First-principles data

crystal	functional	remark	adsorption energy at the step's foot, from the free atom (negative if bound) [eV]
single Zr adatom at a type-A step edge (square microfacet) of Pt(111)	r²SCAN+rVV10	this method missed its lab check on metal adatoms; the adatom is metastable, as it's lower once it enters or rearranges the surface; the slab's magnetism may be an artefact	-9.364